First-principles data

Crystal & Theory & Result \\
\hline
selenium substituted for silicon at site 2 (next to 2 Ge and 2 Si) in atomic plane 2 of wide sample 7 of an amorphous Ti$_{0.50}$(Si,Ge)0.50 contact on Si$_{0.5}$Ge$_{0.5}$ & HSE06 + SOC & segregation energy E$_{seg}$ from the bulk -1.85 eV; change in electron Schottky barrier height -0.245 eV \\
Ga_Ge on the film side of the a-Ti$_{0.62}$(Si,Ge)0.38/Si$_{0.5}$Ge$_{0.5}$ interface (site 10, coordinated by 8 Ti and 1 Si, sample 1) & HSE06 + SOC & segregation energy E$_{seg}$ from the bulk -0.114 eV; change in electron Schottky barrier height -0.0282 eV \\
Sn impurity occupying Si site 8 in the amorphous Ti$_{0.62}$Si$_{0.38}$ contact film on Si (sample 2, neighbouring atoms: 8 Ti and 1 Si) & r²SCAN (VASP, relaxed, force limit: 0.01, spin orbit: False) & segregation energy E$_{seg}$ from the bulk 0.788 eV; change in electron Schottky barrier height 0.0391 eV; change in volume relative to the undoped structure 4.48 Å^3 \\
Al for Si in plane 1 (site 5, with 1 Ti and 4 Si as neighbours) at a contact of amorphous Ti0.50Si0.50 on Si, wide sample 6 & HSE06 (VASP, unrelaxed) & segregation energy E$_{seg}$ from the bulk -1.30 eV; change in electron Schottky barrier height 0.136 eV \\
As for Ge in the film (site 3, with 1 Ti and 3 Si as neighbours) at a contact of amorphous Ti0.50(Si,Ge)0.50 on Si0.5Ge0.5, sample 7 & r²SCAN (VASP, relaxed, k points: 4) & segregation energy E$_{seg}$ from the bulk -1.07 eV; change in electron Schottky barrier height -0.0961 eV; change in volume relative to the undoped structure -0.480 Å^3 \\
B dopant occupying Si site 2 in the film of an a-Ti$_{0.50}$(Si,Ge)0.50-on-Si$_{0.5}$Ge$_{0.5}$ contact (coordination 2 Ti + 3 Ge + 2 Si, sample 1) & r²SCAN (VASP, unrelaxed) & segregation energy E$_{seg}$ from the bulk -0.799 eV; change in electron Schottky barrier height 0.0673 eV \\
S-for-Si substitution at plane 4, site 8 (4-fold coordinated by Si) in wide sample 9 of the a-Ti$_{0.50}$Si$_{0.50}$-on-Si contact & HSE06 (VASP, unrelaxed) & segregation energy E$_{seg}$ from the bulk -0.4 eV; change in electron Schottky barrier height -0.662 eV \\
a-Ti$_{0.33}$Si$_{0.67}$/Si (contact sample 4, dopant: In_Si, plane 2, site 1, NN: 4 Si) & r²SCAN (VASP, relaxed) & segregation energy E$_{seg}$ from the bulk -0.372 eV; change in electron Schottky barrier height 0.199 eV; change in volume relative to the undoped structure 5.07 Å^3 \\
P for Ge in plane 2 (site 1, with 2 Ge and 2 Si as neighbours) at a contact of amorphous Ti0.50(Si,Ge)0.50 on Si0.5Ge0.5, sample 2 & PET-MAD (a learned potential, unrelaxed) & segregation energy E$_{seg}$ from the bulk -0.0303 eV \\
P for Si in plane 5 (site 1, with 4 Si as neighbours) at a contact of amorphous Ti0.50Si0.50 on Si, wide sample 1 & PET-MAD (a learned potential, unrelaxed) & segregation energy E$_{seg}$ from the bulk -0.0546 eV \\
substitutional arsenic dopant at the amorphous-Ti$_{0.50}$Si$_{0.50}$-on-Si contact (wide sample 6, atomic layer 1, Si site 5, neighbouring atoms: 1 Ti and 4 Si) & PET-MAD (a learned potential, unrelaxed) & segregation energy E$_{seg}$ from the bulk -0.0266 eV \\
Ga impurity occupying Si site 5 in the amorphous Ti$_{0.50}$Si$_{0.50}$ contact film on Si (sample 1, neighbouring atoms: 5 Ti and 3 Si) & HSE06 + SOC & segregation energy E$_{seg}$ from the bulk -1.00 eV; change in electron Schottky barrier height -0.0451 eV \\